Formula; Symmetry; System; Theory; Remark; Result
a-In-Zn-O (cation ratio In:Zn = 2:1); -; O atom (bonded to 1 In and 3 Zn at 1.92 to 2.14 Å), defect-free, melt-quenched sample 6; r2SCAN with semicore states; "such values missed their lab check; a learned potential made the glass"; quadrupole coupling C_Q of ¹⁷O 4.07 MHz
the gas-phase ion-pair formation e⁻ + SbH2(OSiMe3) → SbH2⁻ + OSiMe3⁺ (rearranged) + e⁻; -; -; B2GP-PLYP-D3(BJ)//ωB97X-D3(BJ); not checked against measurements; thermochemical threshold energy at 0 K 8.15 eV
an O vacancy near the interface of amorphous Al2O3 on β-Ga2O3(-201); -; 3.7 Å into the amorphous Al2O3 from interface 1, at a site bonded to 3 Al; HSE06; "one site in one model; a metastable level; this method missed its lab check"; "vertical level above valence band of β-Ga2O3 (charge 0 to +1) 2.52 eV; relaxation energy after the vertical transition (charge 0 to +1) 1.57 eV; mass-weighted displacement ΔQ between the charge states (+1/0) 3.2 amu^½ Å"
Ga₂O₃ with an amorphous structure; -; "Ga atom (neighbours O at 1.82, 1.84, 1.85 and 1.91 Å; nearest metal Ga at 2.89 Å; 3.97 Å from the defect) at an O vacancy holding one H (charge 0; as H on metal; the missing O was bonded to 3 Ga; nearest metals Ga at 1.8 Å, Ga at 2.3 Å, Ga at 2.8 Å, Ga at 3.1 Å and Ga at 3.6 Å)"; r²SCAN; "a learned potential made the glass; this form is never the stable one in HSE06"; "net s spin on the atom (in its PAW sphere) 0.013 electrons; net p spin on the atom (in its PAW sphere) 0.012 electrons; net d spin on the atom (in its PAW sphere) 0.001 electrons"
tetragonal strontium titanium trioxide; -; technetium-for-titanium substitution, charge +2, spin 1/2, about C1 symmetry, nucleus: O with 1 Tc at 1.87 Å, 1 Ti at 2.13 Å and 2 Sr at 2.73 to 2.75 Å, 1.87 Å from the atom with the most spin; DD-PBE0 on HSE06 geometries; some of the distortion may be the host's own; "isotropic ¹⁷O hyperfine coupling a -5.08 MHz; axial ¹⁷O hyperfine coupling b (A∥ = a + 2b) -16.8 MHz; net spin on the atom (in its Voronoi cell) 0.101 electrons"
a-InGaZnO₄ obtained at a quenching rate of 3 K ps⁻¹; -; "O atom (neighbours Ga at 1.85 Å (which has 4 O), Zn at 1.90 Å (3 O), In at 2.15 Å (5 O); 2.75 Å from the defect) at an O vacancy holding one H (charge +1; as H on metal; the missing O was bonded to 1 In, 1 Ga and 1 Zn; nearest metals Ga at 1.9 Å, Zn at 1.9 Å, In at 2.2 Å, Ga at 3.5 Å and Ga at 3.5 Å)"; HSE06 ΔSCF on r2SCAN geometries; "not checked against measurements; a learned potential made the glass; without the cell's charged background, about 0.2 eV higher per unit of positive charge"; core-level O 1s binding-energy shift (relative to its element's mean in the defect-free film) 0.41 eV
4H-carborundum; -; pair made of an aluminum-for-silicon substitution and a magnesium-for-silicon substitution, 4H crystal, complex on hexagonal (h) and cubic (k) silicon sites, Q = 0, electron spin 3/2, roughly Cs geometry; PBEsol on HSE06 geometries; "such values missed their lab check; not corrected for spin contamination; values under 150 MHz may be the supercell's"; "zero-field splitting D (spin-spin part only) 141 MHz; size of the zero-field splitting E (spin-spin part only) 12 MHz"
the gas-phase dissociative electron attachment e⁻ + NbF5(OMe2) → NbF4(OMe2)⁻ (as loosely held pieces) + F; -; -; B2GP-PLYP-D3(BJ)//ωB97X-D3(BJ); not checked against measurements; thermochemical threshold energy at 0 K 4.55 eV
the reaction CH2CHCH* → CH2CCH* + H* on Rh(100); -; -; r2SCAN+rVV10//rev-vdW-DF2; the same calculation in rev-vdW-DF2 missed its lab check; activation barrier from the adsorbed reactant 0.25 eV
zinc blende ZnO with Li on 25% of the cation sites and In on 25% of the cation sites; -; stress-free, one quasi-random Zn24Li12In12O48 cell; HSE06 on r2SCAN+rVV10 geometries; not checked against measurements; energy relative to the wurtzite phase 39.3 meV per formula unit
the gas-phase oxidative addition Rh(CH2CHCH2)(CO)2 + SiHCl3 → RhH(CH2CHCH2)(SiCl3)(CO)2; -; -; transition-state theory with Eckart tunneling on PW6B95-D3(BJ)//ωB97X-D3(BJ); "the same calculation in ωB97M-V missed its lab check on rates; overstated, as the saddle lies below the reactants; may be far slower at low pressure"; "log10 of the rate constant in cm³ molecule⁻¹ s⁻¹ (100 °C, high-pressure limit) -16.3; log10 of the rate constant in cm³ molecule⁻¹ s⁻¹ (200 °C, high-pressure limit) -16.1; log10 of the rate constant in cm³ molecule⁻¹ s⁻¹ (300 °C, high-pressure limit) -16.0; log10 of the rate constant in cm³ molecule⁻¹ s⁻¹ (400 °C, high-pressure limit) -16.0"
regular Si-Si bond with added 2 F near the interface of SiO2 on relaxed Si0.5Ge0.5(001); -; 0.7 Å from interface 2 on the Si₀.₅Ge₀.₅ side; TASK; "one site in one model; one charge is only metastable; the same calculation in HSE06 missed its lab check"; transition level above valence band of Si0.5Ge0.5 (+2/0) -0.90 eV
a-In-Zn-O (cation ratio In:Zn = 5:1); -; "In atom (bonded to 5 O and 1 H; to 5 O without the defect; 1.94 Å from the defect) at interstitial H (charge -1; as H on metal; nearest metals In at 1.9 Å, In at 1.9 Å, In at 2.3 Å, In at 3.0 Å and Zn at 3.6 Å)"; LAK on r2SCAN geometries; "such values missed their lab check, which had only other elements; a learned potential made the glass; usually not the lowest form at this charge; the sign means little, as η is near 1"; quadrupole coupling C_Q of ¹¹⁵In -189 MHz
Si(100)-(2×1), with one OH and one H on each dimer, and every OH on the same side of the row; -; "C atom (in a molecule with no bond to the surface; bonded to N and 2 C; C-N 1.37 Å, C-C 1.40 to 1.41 Å) of intact adsorbed benzotriazole, coverage 0.85 per nm²"; PBEsol ΔSCF on r2SCAN+rVV10 geometries; "its lab check passed, but had no case like this; the surface is metastable, as it has a lower form"; core-level C 1s binding energy (from the vacuum level of the adsorbate-free surface, calibrated to one measured line) 290.80 eV
β-phase Si₃N₄(0001), clean and reconstructed; -; one impact of a neutral 35 eV Ar atom, along the surface normal, aimed 0.1 Å off the outermost atom (N), line of flight 0.10 Å from N at the top and 1.47 Å from Si 0.6 Å down from the top, substrate at 0 K; r2SCAN molecular dynamics; one trajectory, not a mean; "closest approach of the projectile to any N atom 1.45 Å; closest approach of the projectile to any Si atom 2.02 Å; greatest recoil energy of any of the slab's Si atoms 2.54 eV; greatest recoil energy of any of the slab's N atoms 10.93 eV"
interstitial Co in amorphous Y₂O₃; -; in charge state +2, E_F = (E_VBM + E_CBM)/2, averaged over the most favourable site per cell; r2SCAN+rVV10 on r2SCAN geometries; "not checked against measurements; a learned potential made the glass; the glass settled further in some cells"; "solution energy (against bulk Co) 0.73 eV; solution energy (against a free Co atom) -4.17 eV"
ZnO (zinc monoxide); -; pair made of a lithium-for-zinc substitution and the oxygen vacancy, charge 0, spin 1/2, about Cs symmetry, nucleus: O with 4 Zn at 1.94 to 2.00 Å, 3.22 Å from the atom with the most spin, mean of 2 alike; HSE06; this charge is never the stable one; "isotropic ¹⁷O hyperfine coupling a -24.9 MHz; axial ¹⁷O hyperfine coupling b (A∥ = a + 2b) -5.01 MHz; quadrupole coupling eQVzz/h of ¹⁷O -0.79 MHz; field-gradient asymmetry η 0.15; net spin on the atom (in its Voronoi cell) 0.032 electrons; net s spin on the atom (in its PAW sphere) 0.003 electrons"
bare Mo(110); -; "band of the bend of CH bonded to two C and Co (the 2nd highest in wavenumber of 6 such; one mode per cell) at the reacting site after the step CoCp(CO)2 → Co(C5H5)(CO)* + CO*, 1.1 nm² cell"; r2SCAN+rVV10; "not checked against measurements; the product may have lower forms"; infrared intensity (per cell, field normal to the surface) 0.0 km/mol
diffusion of the interstitial N along the Σ9 (221)[1-10] symmetric tilt grain boundary in CsCl-type NiAl; -; -; RPBE; not checked against measurements; segregation energy from the same defect in bulk NiAl (negative if bound) -1.21 eV
α-Al₂O₃(0001) bearing 15.3 bridging OH per nm² (hydroxylated); -; reaction O-H* + BF3 → O-BF2* + HF (first ligand exchange), cell area 1.37 nm²; transition-state theory on rev-vdW-DF2//r2SCAN+rVV10; "r2SCAN+rVV10 missed its lab check on barriers; a higher saddle may lie on the way; the products lie above the transition state"; "log10 of the rate of crossing the barrier in s⁻¹ (from the gas at 1 Torr, per free site, 300 °C) 2.9; log10 of the rate of crossing the barrier in s⁻¹ (from the gas at 1 Torr, per free site, 400 °C) 2.6; log10 of the rate constant of crossing the barrier in s⁻¹ (from the adsorbed state, 100 °C) -2.2; log10 of the rate constant of crossing the barrier in s⁻¹ (from the adsorbed state, 200 °C) 1.0; log10 of the rate constant of crossing the barrier in s⁻¹ (from the adsorbed state, 300 °C) 3.1; log10 of the rate constant of crossing the barrier in s⁻¹ (from the adsorbed state, 400 °C) 4.6"
monoclinic HfO2; P21/c; Si on Hf's site next to W on Hf's site, net spin 0 μB at charge +2 and 1 μB at charge +1; r2SCAN + one-dimensional multiphonon theory with HSE06 coupling; "from an extrapolated curve; other routes probably dominate; such values missed their lab check badly, and real capture can be far faster"; direct multiphonon capture cross-section at 300 K (electron capture at charge +2) 5.2e-17 cm²
gaseous CH3GeH2Si(CH3)2CH3; -; -; ωB97X-D3(BJ); -; dipole moment 1.19 D
antipolar orthorhombic (Pbca) HfO2 with N on 3.12% of the anion sites and compensating vacancies on 1.56% of the O sites; -; clamped to the polar phase's (111) plane at 0% biaxial strain, in its own lowest orientation, Hf32O61N2 cell; LDA; not checked against measurements; energy relative to the polar Pca21 film -14.9 meV per formula unit
alpha-cristobalite SiO₂ (101) surface carrying 4.9 × 10¹⁴ single silanols/cm²; -; gain peak (mostly the antisymmetric N-C stretch of CH3 bonded to N) in the infrared difference spectrum (after less before, reacting groups only, field normal to the surface, 20 cm-1 line width) of the step O-H* + Mo(NMe2)4 → O-Mo(NMe2)3* + HNMe2, 1.6 nm² surface cell; r2SCAN+rVV10; "not checked against measurements; the product may have lower forms"; infrared intensity gained (per cell, as that of one line of the same height) 11 km/mol
GaSb (F-43m) with Y on 3.12% of the Ga sites (5.5×10²⁰ cm⁻³); -; periodic array of neutral dopants, at the undoped r2SCAN+rVV10 lattice, site symmetry 3m; r²SCAN; "not checked against measurements; another form is close in energy, and other methods may prefer it"; "mean nearest-neighbor distance of Y 3.180 Å; shortest nearest-neighbor distance of Y 2.939 Å; longest nearest-neighbor distance of Y 4.493 Å; displacement of Y from the lattice site 2.26 Å; mean nearest-neighbor distance of the replaced atom in the undoped host 2.643 Å; calculated change in the band gap from the dopants' lattice strain alone -0.037 eV"
a single Zr adatom at an A step (with a square microfacet) of Ag(111); -; -; PBEsol; "the same calculation in r2SCAN+rVV10 missed its lab check on barriers; the adatom is metastable, as it's lower once it enters or rearranges the surface; functionals disagree on its spin"; "hopping barrier on the upper terrace 0.030 eV; hopping barrier along the step's foot 0.369 eV; barrier for descending the step by a hop, from its upper edge 0.932 eV; Ehrlich-Schwoebel barrier by a hop (descent saddle less terrace saddle) 1.021 eV; barrier for descending the step by exchange, from its upper edge 0.020 eV; Ehrlich-Schwoebel barrier by exchange (descent saddle less terrace saddle) 0.110 eV"
SiO₂-covered GaN(11̄00); -; "Si atom (bonded to 3 O at 1.61 to 1.66 Å and 1 Ga at 2.52 Å; 2.1 Å from the defect's centre; 1.1 Å into the amorphous SiO2 from the interface) at an N vacancy (charge -1; 0.6 Å into the GaN from the interface) in a stack"; PBEsol ΔSCF on HSE06 geometries; "atoms' shifts narrowly missed their lab check; one small model of the interface; the frozen core made Si's shifts 12% too large in test molecules"; "core-level Si 2p binding-energy shift (relative to the same atom without the defect) -1.48 eV; initial-state part of the Si 2p shift (relative to the same atom without the defect) -0.83 eV; final-state (screening) part of the Si 2p shift (relative to the same atom without the defect) -0.65 eV"
CH₃CH(CH₃)OH* → CH₃CH(CH₂)OH* + H* on Ru(0001) already carrying 4.9 × 10¹⁴ C₂H₅/cm²; -; supercell area of 1.02 nm²; harmonic transition-state theory on rev-vdW-DF2; "this method missed its lab check on clean surfaces' barriers; the layer has a lower arrangement that the search missed; the search may have missed a lower arrangement of the layer; may be too fast, as any rise to the separated fragments isn't counted"; "log10 of the forward rate constant in s⁻¹ (200 °C) 4.2; log10 of the forward rate constant in s⁻¹ (300 °C) 5.6; log10 of the forward rate constant in s⁻¹ (400 °C) 6.6"
the aqueous conversion of [ZnI2(H2O)2] (tetrahedral, singlet) to [ZnI2(H2O)4] (octahedral, singlet); -; balanced by liquid water; ωB97M-V/SMD//B3LYP-D4 with no outer waters; not checked against measurements; standard Gibbs energy change at 25 °C 31.4 kJ/mol
BN (boron nitride); F4̄3m; lanthanum-for-boron substitution, defects of charge +2 at 1 × 10²⁰ cm⁻³, no scattering by free electrons or holes; HSE06 (partly with r2SCAN force constants) + T-matrix and Boltzmann transport; "the same calculation in r2SCAN missed its lab check on dopants that give free carriers; the defect's scattering is probably a little low; from a small supercell, whose images affect the defect strongly"; "lattice thermal conductivity at 200 K 330 W/(m K); lattice thermal conductivity at 400 K 246 W/(m K); lattice thermal conductivity at 600 K 222 W/(m K)"
Al₂SbAs; P4̄m2; iron in an interstitial position, ordered alloy, chemical potentials referenced to the elemental phases; r2SCAN+rVV10 with HSE06 band edges; "a lower state may be missing; not checked against measurements"; "formation energy with Fermi level in mid gap 1.70 eV; most stable charge with Fermi level in mid gap 1 e"
baddeleyite (zirconium(IV) oxide); -; pair made of a chlorine-for-oxygen substitution and fluorine in an interstitial position, charge -1, spin 1/2, on the O site with 3 Zr at a mean 2.09 Å, about C1 symmetry, nucleus: Cl with 4 Zr at 2.48 to 2.85 Å, 5 O at 2.54 to 2.82 Å and 1 F at 2.55 Å, part of the defect, 2.48 Å from the atom with the most spin; DD-PBE0 on HSE06 geometries; the isotropic part lacks core polarization; "isotropic ³⁵Cl hyperfine coupling a -3.83 MHz; axial ³⁵Cl hyperfine coupling b (A∥ = a + 2b) -0.50 MHz"